Calculated properties

Crystal & Symmetry & System & Functional & Remark & Result \\
\hline
elementary step HCOOH* + Cl* → HCOO* + HCl* on Mo(110) & - & - & rev-vdW-DF2 & this method missed its lab check & activation barrier from the separately adsorbed reactants 1.40 eV \\
gas-phase dissociative electron attachment e⁻ + Zr(OEt)4 → Zr(OEt)3 + OEt⁻ & - & - & B2GP-PLYP-D3(BJ)//ωB97X-D3(BJ) & not checked against measurements & thermochemical threshold energy at 0 K 3.32 eV \\
elementary step SiH2OC(CH3)(CHC(CH3)(O))(ads) → acac(ads) + SiH2(ads) on the Ir(211) surface & - & acac: acetylacetonate & harmonic transition-state theory on rev-vdW-DF2 & this method missed its lab check on barriers; a pose with a barely broken bond is lower; the saddle has no imaginary mode on a rigid slab; the barrier may be too low, as DFT didn't follow the whole path & log10 of the forward rate constant in s⁻¹ (200 °C) 5.9; log10 of the forward rate constant in s⁻¹ (300 °C) 7.1; log10 of the forward rate constant in s⁻¹ (400 °C) 8.0 \\
double-layer MoSSe with AbA BcB stacking order and Se-terminated outer surfaces (planes Se, Mo, S, S, Mo, Se) & - & stacking written from the bottom layer up, anion sites capitalized, field-effect doping with two symmetric gates, 300 K electronic temperature, no relaxation upon doping & rev-vdW-DF2 & not checked against measurements & share of the carriers on layer 1 from the bottom with 3×10¹³ holes per cm² 0.47; share of the carriers on layer 2 from the bottom with 3×10¹³ holes per cm² 0.53; share of the carriers on layer 1 from the bottom with 1×10¹³ holes per cm² 0.47; share of the carriers on layer 2 from the bottom with 1×10¹³ holes per cm² 0.53; share of the carriers on layer 1 from the bottom with 0.3×10¹³ holes per cm² 0.47; share of the carriers on layer 2 from the bottom with 0.3×10¹³ holes per cm² 0.53 \\
F adatom on Cl-terminated Ge(100)(2×1), both atoms of each dimer bearing one Cl & - & coverage of 0.78 × 10¹⁴ cm⁻² & RPBE-D3//r²SCAN+rVV10 & not checked against measurements; a bond of the surface opens & adsorption energy (negative if bound) -3.14 eV; adsorption energy (against half a free F2 molecule) -2.16 eV \\
gas-phase ion-pair formation e⁻ + SiH(NsBu2) → Si(NsBu2)⁺ + H⁻ + e⁻ & - & - & PBE0-D3(BJ)//ωB97X-D3(BJ) & not checked against measurements & thermochemical threshold energy at 0 K 8.29 eV \\
wurtzite ZnO & P63mc & Si on Zn's site next to a vacancy of Zn, charge +2, spin 1, about Cs symmetry, nucleus: O with 3 Zn at 2.00 to 2.01 Å, with the most spin, mean of 2 alike & DD-PBE0 on HSE06 geometries & - & isotropic ¹⁷O hyperfine coupling a -25.6 MHz; axial ¹⁷O hyperfine coupling b (A∥ = a + 2b) -62.0 MHz; quadrupole coupling eQVzz/h of ¹⁷O -13.1 MHz; net spin on the atom (in its Voronoi cell) 0.847 electrons \\
gaseous NbF4(SH) & - & - & PBE0-D3(BJ) & - & dipole moment 0.88 D; HOMO energy -8.63 eV; calculated HOMO-LUMO gap 5.13 eV; zero-point energy 49.3 kJ/mol; standard entropy at 298 K 377 J/(mol K); harmonic wavenumber of the strongest infrared band 714 cm-1 \\
Hf0.5Zr0.5O2 in the polar orthorhombic Pca2_1 structure with Al replacing 6.25% and Gd replacing 6.25% of the cations, charge-balanced by vacancies on 3.12% of the O sites & - & no applied stress, random alloy modelled by one Hf14Zr14Al2Gd2O62 SQS, single-domain, axis convention: 1 the longest axis, 3 parallel to P on the fluorite-referenced branch & LDA & not checked against measurements & piezoelectric constant e31 0.85 C/m²; piezoelectric constant e32 -1.85 C/m²; piezoelectric constant e15 -0.37 C/m²; piezoelectric constant e24 1.50 C/m² \\
protolytic equilibrium [PtCl2(OH)2(H2O)2] ⇌ [PtCl2(OH)3(H2O)]⁻ + H⁺ in aqueous medium & - & - & ωB97M-V/SMD//B3LYP-D4 with 12 explicit outer waters & this method missed its lab check; the method's mean absolute error on like measurements is 1.6 log units & pKa at 25 °C 1.6; standard Gibbs energy of reaction at 25 °C 9.4 kJ/mol \\
sapphire (Al2O3) & - & gallium atom occupying an aluminum lattice site, defect charge -1, electron spin 1/2, point symmetry ~C3 & r²SCAN on HSE06 geometries & this charge is never the stable one & net spin on all the Al atoms 0.04 electrons; net spin on all the Ga atoms 0.43 electrons; net spin on all the O atoms 0.53 electrons \\
acid hydrolysis of the Si–N bond in the silicon nitride cluster model SiF3-N(SiH3)2 by H3O⁺ in aqueous solution & - & explicit solvation by 3 further H2O, 1 mol dm⁻³ etchant, associative mechanism as an alternative to the lowest route found & DLPNO-CCSD(T)/CBS//B3LYP-D4 plus ωB97M-V/SMD solvation & this method missed its lab check; ωB97M-V's Si-N barriers are far below those from measured etch rates & Gibbs energy barrier at 25 °C (largest rise from the reactants or any minimum reached first) 84.5 kJ/mol \\
OH-terminated amorphous SiO2 (4.1 OH nm⁻²) & - & MoO2Cl2 adsorbed on a full inhibitor layer of bis(dimethylamino)dimethylsilane (bound by SiMe2(NMe2)2 + H* → SiC4H12N* + C2H7N; 2.1 per nm²), surface cell area 1.45 nm² & transition-state theory on HSE06-D3(BJ)//r²SCAN+rVV10 & not checked against measurements; one patch of a glass that a learned potential made; the slab has a lower form; with estimated vibrations & Arrhenius activation energy of molecular desorption (400 °C) 0.79 eV; log10 of the rate constant of molecular desorption in s⁻¹ (250 °C) 9.9; log10 of the rate constant of molecular desorption in s⁻¹ (400 °C) 11.6; log10 of the rate constant of molecular desorption in s⁻¹ (550 °C) 12.7 \\
monoclinic ZrO2 & P21/c & Fe on Zr's site & DD-RSH-CAM & this method missed its lab check & highest stable charge 2 e; lowest stable charge -2 e \\
wet-etch step in which aqueous HF2⁻ breaks the Y-O bond of the Y2O3 cluster model Y(OH)2(H2O)-OY(OH)2(H2O) & - & 3 added explicit waters, c(etchant) = 1 mol/L, via initial addition of the new group to the metal & LC-ωPBE-D3(BJ)/SMD//B3LYP-D4 & this method missed its lab check; includes the metal's uptake of water; the metal may hold too few waters; forms with a further bridge, which can be much lower, were left out & Gibbs energy of the reactant complex relative to the separated reactants (25 °C) -56.7 kJ/mol; Gibbs energy of the first transition state relative to the separated reactants (Y-F forms, 25 °C) -37.4 kJ/mol; Gibbs energy of the first intermediate relative to the separated reactants (with the bond whole and a new group other than water on the metal, 25 °C) -97.7 kJ/mol; Gibbs energy of the second transition state relative to the separated reactants (Y-F forms, 25 °C) -61.0 kJ/mol; Gibbs energy of the second intermediate relative to the separated reactants (with the bond whole and a new group other than water on the metal, 25 °C) -120.0 kJ/mol; Gibbs energy of the third transition state relative to the separated reactants (Y-O breaks, 25 °C) -78.9 kJ/mol \\
amorphous InGaZnO4 of low density (4.75 g/cm³) & - & O atom (bonded to 1 In, 1 Ga and 1 Zn at 1.84 to 2.14 Å), defect-free, quenched sample 8 & r²SCAN with semicore states & such values missed their lab check; a learned potential made the glass & quadrupole coupling C_Q of ¹⁷O 5.82 MHz \\